* Sillén-type BaBiO2Br: r2SCAN+rVV10 B0 43 GPa
* layered perovskite Li2La2Ti3O10: HSE06 theoretical band gap Eg 3.61 eV [experimental value: band gap = 3.64 eV (powder)]
* U5O13 (Pbam, No. 55): r2SCAN+U crystallographic density Dx 8.34 g/cm^3 [experimental value: U5O13 (orthorhombic): density = 8.38 g/cm³]
* Co2Al2Si (P-3m1, No. 164): r2SCAN crystallographic density Dx 5.24 g/cm^3, energy relative to the most stable decomposition products 25 meV per atom, cohesive energy 4.71 eV atom⁻¹, DOS(EF) 0.59 per eV per atom
* SrIBr (strontium bromide iodide) (P4/nmm, No. 129): PBE0 formation energy -2.10 eV atom⁻¹
* C5H3O2N2Cl (P1, No. 1): r2SCAN+D4 magnetization M 0.00 μB/atom
* Na2UTiO6 (R3, No. 146): HSE06 theoretical minimum direct energy gap 4.10 eV
* KMg4BiP2 (R-3m, No. 166): HSE06 theoretical minimum direct energy gap 1.65 eV